First-principles data

crystal, space group, system, theory, remark, result
D0c Pt3Al, -, "Co_Al defect, 1-in-8 replacement", PBEsol+DMFT, -, largest lasting moment of a d shell in the paramagnet 1.959 μB; largest instantaneous moment of a d shell 2.091 μB
CrB-type manganese monoboride, -, "Re_Mn defect, 1-in-12 replacement", PBEsol+DMFT, -, largest lasting moment of a d shell in the paramagnet 1.446 μB; largest instantaneous moment of a d shell 2.337 μB
graţianite (MnBi2S4), -, "V_Bi⁰ defect (6-fold site), 28-atom supercell", PBEsol+DMFT, not the ground state, largest lasting moment of a d shell in the paramagnet 4.753 μB; largest instantaneous moment of a d shell 4.779 μB
TiAu2, "I4/mmm, #139", -, PBEsol+DMFT, -, largest lasting moment of a d shell in the paramagnet 0.421 μB; largest instantaneous moment of a d shell 1.687 μB
Cr8Ni, "C2/m, #12", -, PBEsol+DMFT, -, largest lasting moment of a d shell in the paramagnet 0.264 μB; largest instantaneous moment of a d shell 1.969 μB; mass enhancement of the quasiparticles 1.344
Fe3Pt, Pm-3n, "neutral Pt vacancy, 32-atom cell", PBEsol+DMFT, -, largest lasting moment of a d shell in the paramagnet 2.494 μB; largest instantaneous moment of a d shell 2.757 μB
Co2AuS4, I41/amd, "Cu substituting for Au, 1 in 4", PBEsol+DMFT, -, largest lasting moment of a d shell in the paramagnet 0.070 μB; largest instantaneous moment of a d shell 1.320 μB
WCo4, "I4/m, #87", -, PBEsol+DMFT, -, largest lasting moment of a d shell in the paramagnet 0.372 μB; largest instantaneous moment of a d shell 1.495 μB; mass enhancement of the quasiparticles 1.624
Fe2IrRh6, C2/m, "(100) surface, 12.4 Å film", PBEsol+DMFT, -, largest lasting moment of a d shell in the paramagnet 2.731 μB; largest instantaneous moment of a d shell 2.935 μB
Hf2MoPt, "Fm-3m, #225", "Zr_Hf defect, doped with 25% zirconium", PBEsol+DMFT, -, largest lasting moment of a d shell in the paramagnet 0.058 μB; largest instantaneous moment of a d shell 1.649 μB
TbNi2Ge2 (100) surface, "I4/mmm, #139", 4.0 Å thin film, PBEsol+DMFT, -, largest lasting moment of a d shell in the paramagnet 0.054 μB; largest instantaneous moment of a d shell 0.988 μB; mass enhancement of the quasiparticles 1.124
Zr4TiCrN6, "P3m1, #156", -, PBEsol+DMFT, -, largest lasting moment of a d shell in the paramagnet 1.997 μB; largest instantaneous moment of a d shell 2.493 μB
Pd5Au2Te, "I4/mmm, #139", -, PBEsol+DMFT, -, largest lasting moment of a d shell in the paramagnet 0.032 μB; largest instantaneous moment of a d shell 0.658 μB; mass enhancement of the quasiparticles 1.050
V2PdAuS4, "P-3m1, #164", "In_V defect, 1-in-8 replacement", PBEsol+DMFT, -, largest lasting moment of a d shell in the paramagnet 0.881 μB; largest instantaneous moment of a d shell 1.940 μB
Fe2Zr2CSi2, "C2/m, #12", -, PBEsol+DMFT, -, largest lasting moment of a d shell in the paramagnet 0.156 μB; largest instantaneous moment of a d shell 1.672 μB; mass enhancement of the quasiparticles 1.188
titanium trialuminide, -, "(111)-oriented film, approx. thickness 11 Å, Pt instead of the outermost Al", PBEsol+DMFT, -, largest lasting moment of a d shell in the paramagnet 0.432 μB; largest instantaneous moment of a d shell 1.681 μB; mass enhancement of the quasiparticles 1.223